Simulation summary

Compound  Space group  System  Functional  Remark  Result
ordered YIn<sub>0.5</sub>Ga<sub>2.5</sub>  I4/mmm, no. 139  -  MACE-MPA-0 (machine-learned potential)  -  mean atomic volume 21 Å^3/atom
Si3C2Ge  Cm  -0.8% biaxial strain in the (001) plane  PET-MAD-S 1.6 (machine-learned potential)  -  mean atomic volume 13 Å^3/atom
NbTaPdSe<sub>6</sub>  -  2D sheet, using the PdTaNbS<sub>6</sub> cell parameters  LDA  doubtful  DOS within ~0.2 eV of E<sub>F</sub> 0.186 states/eV per atom
ThTi2O6  C2/c  +1% uniaxial strain along [010], other dimensions held  HSE06  -  theoretical minimum direct energy gap 5.056 eV
In<sub>4</sub>BP<sub>3</sub>Sb<sub>2</sub>  Cm, no. 8  -  PET-OMat-S+D3(BJ) (machine-learned potential)  -  ΔH<sub>f</sub> 0.1 eV per atom
ZrRbCsF<sub>6</sub>  P-3m1, no. 164  P-3m1 ordered phase, 0% dissimilar pairs  PBE  -  relative energy vs. P3m1 ordering -1.808 meV per atom
In<sub>2</sub>PBr  P-6m2, no. 187  -  rev-vdW-DF2  -  ΔH<sub>f</sub> -0.2 eV per atom
BiSbSe<sub>2</sub>Te  -  2D sheet, under an in-plane biaxial strain of +1%  HSE06@PBE  -  theoretical minimum direct energy gap 1.609 eV